Computed values

Q: What does LAK on r2SCAN geometries give for an O atom (bonded to 4 Zn; 2.81 Å from the defect) at an O vacancy (charge 0; the missing O was bonded to 1 Ga and 3 Zn; nearest metals Zn at 1.5 Å, Zn at 1.6 Å, Zn at 1.6 Å, Ga at 2.6 Å and Zn at 3.2 Å) in amorphous gallium zinc oxide with an atomic Ga:Zn ratio of 1:5 (remark: such values missed their lab check; a learned potential made the glass)?
A: The quadrupole coupling C_Q of ¹⁷O is 1.30 MHz.

Task: estimate the r2SCAN+rVV10 result for the band of the bend of CH bonded to two C and Pt (the 3rd highest in wavenumber of 4 such; one mode per cell) at the reacting site after the step Pt(MeCp)Me3 → C9H15Pt* + H* (Pt(MeCp)Me3 dissociates at a C-H bond of the ring's methyl) on Ir(111) (clean) (cell area 1.0 nm²) (remark: such values missed their lab check in r2SCAN+rVV10; the product may have lower forms).
Answer: harmonic wavenumber 891 cm-1 and harmonic wavenumber with D in place of H 666 cm-1

Task: estimate the r2SCAN result for an O atom (bonded to 2 In, 1 Ga and 1 Zn; 3.48 Å from the defect) at interstitial H (charge +1; as a hydroxyl; nearest metals Ga at 2.4 Å, Zn at 2.6 Å, In at 2.7 Å, Ga at 3.2 Å and Zn at 3.3 Å) in low-density a-InGaZnO4 (ρ = 4.75 g/cm³) (remark: not checked against measurements; a learned potential made the glass; includes a lasting rearrangement of the glass; without the cell's charged background, about 0.2 eV higher per unit of positive charge; with the core hole its sign may differ).
Answer: initial-state O 1s binding-energy shift (relative to its element's mean in the defect-free film) -0.16 eV and initial-state O 1s binding-energy shift (relative to the same atom without the defect) -0.11 eV

Q: What does harmonic transition-state theory on RPBE//rev-vdW-DF2 give for the reaction H2* + I* → HI* + H* on Al/Cu-terminated θ-CuAl2(101)?
A: The log10 of the forward rate constant in s⁻¹ (200 °C, per site at unit coverages) is -3.5, the log10 of the forward rate constant in s⁻¹ (300 °C, per site at unit coverages) is -1.2, the log10 of the forward rate constant in s⁻¹ (400 °C, per site at unit coverages) is 0.4 and the log10 of the backward rate constant in s⁻¹ (300 °C, per site at unit coverages) is 12.1.

Q: What does transition-state theory with Eckart tunneling on PW6B95-D3(BJ)//ωB97X-D3(BJ) give for the gas-phase oxidative addition WCp2 + HBr → WHCp2Br (remark: the same calculation in ωB97M-V missed its lab check on rates; needs a change of spin, so may be far slower; may be far slower at low pressure; a path in another spin may be far faster; strong spin-orbit coupling is left out)?
A: The log10 of the rate constant in cm³ molecule⁻¹ s⁻¹ (100 °C, singlet path, high-pressure limit) is -14.9, the log10 of the rate constant in cm³ molecule⁻¹ s⁻¹ (200 °C, singlet path, high-pressure limit) is -14.6, the log10 of the rate constant in cm³ molecule⁻¹ s⁻¹ (300 °C, singlet path, high-pressure limit) is -14.4 and the log10 of the rate constant in cm³ molecule⁻¹ s⁻¹ (400 °C, singlet path, high-pressure limit) is -14.2.

Task: estimate the rev-vdW-DF2 result for the reaction Ti(CH3CH(CH3)O)4* → Ti(CH3CH(CH2)O)(CH3CH(CH3)O)3* + H* on Si/Ti-terminated C54-TiSi2(131) (axes a < b < c) (remark: this method puts whole depositions too far uphill).
Answer: reaction energy (each species adsorbed separately) 0.16 eV

Q: What does HSE06 give for Pd substituting for Si (PdSi) in zinc-blende SiGe (space group F-43m, No. 216) (an ordered alloy, charge -1, spin 1/2, about C1 symmetry, nucleus: Ge with 3 Si at 2.36 to 2.40 Å and 1 Pd at 2.39 Å, 2.39 Å from the atom with the most spin) (remark: not the lowest state that a search found; the ground state is unsure; sensitive to the k-mesh; rough, as it's sensitive to the k-mesh; the isotropic part lacks core polarization)?
A: The principal ⁷³Ge hyperfine value (smallest in size) is -23.9 MHz, the principal ⁷³Ge hyperfine value (middle in size) is -24.4 MHz and the principal ⁷³Ge hyperfine value (largest in size) is -37.7 MHz.

Task: estimate the PBEsol ΔSCF on r2SCAN+rVV10 geometries result for a C atom (in C6H18N3Zr; bonded to 3 H and N; C-N 1.47 Å) of the adsorbed product of the step Zr(NMe2)4 → Zr(NMe2)3* + NMe2* on bare Ge(100) slab with p(2×2) dimer buckling (adsorbate coverage of 0.78 per nm²) (remark: its lab check passed, but had no case like this; the product may have lower forms).
Answer: core-level C 1s binding energy (from the vacuum level of the adsorbate-free surface, calibrated to one measured line) 290.76 eV

Q: What does HISS give for a defect pair of Al on a lattice site and interstitial O (Al_Si–O_i) in diamond cubic silicon (total magnetic moment 1 μB for q = 0 and 0 μB for q = -1) (remark: one charge is never the lowest (negative U); such values missed their lab check)?
A: The vertical emission energy if radiative (electron capture at charge 0) is 0.72 eV and the vertical photoionization energy (hole release from charge 0) is 0.70 eV.

Task: estimate the r2SCAN result for AlP (space group F-43m) doped with 7.6×10²⁰ cm⁻³ S occupying 3.12% of the P sublattice (periodic charge-neutral doping, pristine r2SCAN lattice constants, SOC not included) (remark: not checked against measurements).
Answer: calculated band gap of the undoped host 1.933 eV

Task: estimate the r2SCAN+rVV10 result for layered hexagonal (held flat) GaN with Sr on 8.33% of the cation sites and Hf on 8.33% of the cation sites (stress-free, one quasi-random Ga40Sr4Hf4N48 cell).
Answer: effective coordination number of N 3.5 and mean bond length of N 1.981 Å

Q: What does DD-PBE0 on HSE06 geometries give for a defect pair of antisite N on the O sublattice and antisite N on the O sublattice (NO–NO) in Si2N2O (disilicon dinitride oxide) (space group Cmc21, No. 36) (charge -1, spin 1/2, about Cs symmetry, nucleus: Si with 1 O at 1.62 Å and 3 N at 1.72 Å, 4.17 Å from the atom with the most spin, mean of 2 alike) (remark: this charge is never the stable one; the isotropic part lacks core polarization)?
A: The isotropic ²⁹Si hyperfine coupling a is -4.67 MHz and the axial ²⁹Si hyperfine coupling b (A∥ = a + 2b) is -0.64 MHz.